Simulation summary

1. FeMnLaCaO₆ (Pc, no. 7): r2SCAN+U shifted to the HSE06 gap onset of direct absorption at 1 per μm 3.29 eV, theoretical onset above band gap 0.68 eV, onset of direct absorption at 10 per μm 3.33 eV, direct absorption at 589 nm 0.00 per μm, efficiency of an ideal solar cell 0.5 μm thick by direct absorption 1.8 %
2. lithium cadmium borate (P1̄, no. 2): r²SCAN elastic constant (C45) -6.0 GPa, elastic constant (C46) 9.2 GPa, elastic constant (C56) -3.2 GPa
3. RuMoP₂ (P6₃/mmc, no. 194): r²SCAN mean Bader basin volume (Mo) 13.7 Å³, mean Bader basin volume (Ru) 14.0 Å³, mean Bader basin volume (P) 14.7 Å³
4. LaCoGa3 (I4mm): r²SCAN states at the Fermi level per eV per atom of its element (La 5d) 0.29, states at the Fermi level per eV per atom of its element (La 4f) 0.070, states at the Fermi level per eV per atom of its element (Co 3d) 0.51, states at the Fermi level per eV per atom of its element (Ga 4s) 0.032, states at the Fermi level per eV per atom of its element (Ga 4p) 0.19
5. Sc3Cu3Sb4 (I-43d): r²SCAN shear modulus 47.4 GPa, Young's modulus 120 GPa, Poisson ratio 0.27, density 6.75 g/cm³, hydrostatic bulk modulus 86.8 GPa, universal anisotropy index 0.03
6. C₁₂H₃₂Br₂CoO₁₀ (P1̄, no. 2): r2SCAN+rVV10 shear modulus 6.9 GPa, Young's modulus 17.9 GPa, Poisson ratio 0.31, density 1.82 g/cm³, hydrostatic bulk modulus 14.9 GPa, universal anisotropy index 0.85
7. NaZnCrF6 (P-31c): r2SCAN+U net moment 0.33 μB/atom
8. WMn₂Si (P4/mmm, no. 123): r²SCAN nearest neighbours (Mn–Si) 2.47 Å, nearest neighbours (Mn–W) 2.53 Å
9. La₆O₅N (C2/m, no. 12): r²SCAN energy of formation -2.84 eV/atom
10. CaYCo4 (F-43m): r²SCAN states at the Fermi level per eV per atom of its element (Ca 3d) 0.21, states at the Fermi level per eV per atom of its element (Y 4d) 0.32, states at the Fermi level per eV per atom of its element (Co 3d) 1.59
11. SrHfO3 (Pnma): r²SCAN electron density of states mass 0.87 m_e, effective density of conduction states at 300 K 2e+19 per cm³, distance to the next conduction band 0.01 eV, hole mass 3.7 m_e, hole density of states mass 9.9 m_e, effective density of valence states at 300 K 7.8e+20 per cm³
12. KNiAsO₄·H₂O (Pmn2₁, no. 31): r2SCAN+U volume 11.5 Å³/atom
13. AlFe₄La (Cmmm, no. 65): r²SCAN resistivity times mean free path along worst axis 84.9 ×10⁻¹⁶ Ω m²
14. Ga₂Bi₂Rb₂O₇ (P3̄m1, no. 164): r²SCAN mean electron mass 0.81 m_e
15. BaPd(NO₂)₄·H₂O (P2₁/c, no. 14): r²SCAN electron mass (along b) 5.6 m_e, electron mass (at 7° from a) 12 m_e, electron mass (at 7° from the normal to the ab plane) 16 m_e
16. Sn₂H₃CPO₃Cl₂ (P1̄, no. 2): r2SCAN+rVV10 mean Bader basin volume (Sn) 23.9 Å³, mean Bader basin volume (H) 6.0 Å³, mean Bader basin volume (C) 12.3 Å³, mean Bader basin volume (P) 3.4 Å³, mean Bader basin volume (O) 15.4 Å³, mean Bader basin volume (Cl) 31.3 Å³
17. Fe₆MnB₂ (Immm, no. 71): r²SCAN plasma frequency 2.62 eV, rms Fermi velocity 2.36 ×10⁵ m/s, resistivity times mean free path 20.2 ×10⁻¹⁶ Ω m², lowest plasma frequency 2.34 eV, highest plasma frequency 2.80 eV, resistivity times mean free path along best axis 16.8 ×10⁻¹⁶ Ω m²
18. MnK₂GeF₆ (R3̄, no. 148): r2SCAN+U hole mass (in the ab plane) 1.5 m_e, hole mass (along c) 11 m_e
19. Al₁₂Ti (Im3̄, no. 204): r²SCAN interband ε2 (0.5 eV) 132, interband ε2 (0.75 eV) 105, interband ε2 (1 eV) 92, interband ε2 (1.25 eV) 80, interband ε2 (1.5 eV) 65, interband ε2 (2 eV) 39
20. Ga₂Rb₂Te₃ (C2/m, no. 12): r2SCAN+rVV10 energy of formation -0.84 eV/atom
21. Ag2PtF6 (R-3): r²SCAN r2SCAN gap without the coupling 2.58 eV
22. MgAg6Sn2 (P42/mnm): r²SCAN states at Fermi level with spin-orbit coupling 0.28 per eV per atom
23. CuRh₂La₂ (Immm, no. 71): r²SCAN (remark: metallic, and in good metals electrons carry most of the heat) bulk over shear modulus 5.76, longitudinal sound speed 3.68 km/s, transverse sound speed 1.38 km/s, mean sound speed 1.57 km/s, Debye temperature 168 K, minimum lattice thermal conductivity 0.47 W/(m K)
24. silver tetraiodozincate (Pmn2₁, no. 31): r2SCAN+rVV10 shifted to the HSE06 gap refractive index at long wavelengths 2.13, electronic permittivity 4.54, refractive index at 589 nm 2.22, birefringence at long wavelengths 0.032, birefringence at 589 nm 0.039, Abbe number 17
25. Li₂GaAlSi₂O₈·2H₂O (P2₁, no. 4): r²SCAN energy of formation -2.28 eV/atom
26. La₈GeTe₄S₃ (R3̄m, no. 166): r2SCAN+rVV10 wavelength (dip in reflectance) 610 nm, reflectance (dip in reflectance) 20 %
27. CrCs₂As₂ (Ibam, no. 72): r²SCAN mean spins with what they induce (Cr) 2 μB
28. Ga₇AuSr₂ (P4mm, no. 99): r²SCAN nearest neighbours (Ga–Ga) 2.53 Å, nearest neighbours (Au–Ga) 2.57 Å, nearest neighbours (Sr–Ga) 3.33 Å
29. BaSeO3 (P21/m): r²SCAN theoretical least direct gap 4.36 eV
30. Al₅Zn₃Ba₂ (Ibam, no. 72): r²SCAN energy of formation -0.27 eV/atom
31. NiPd5As4 (C2/m): r²SCAN mean Bader basin volume (Ni) 11.1 Å³, mean Bader basin volume (Pd) 16.7 Å³, mean Bader basin volume (As) 16.7 Å³
32. C₁₁H₁₉NO₄ (P1, no. 1): r2SCAN+rVV10 shifted to the HSE06 gap onset of direct absorption at 1 per μm 6.29 eV, theoretical onset above band gap 0.09 eV, onset of direct absorption at 10 per μm 6.33 eV, direct absorption at 589 nm 0.00 per μm, efficiency of an ideal solar cell 0.5 μm thick by direct absorption 0.0 %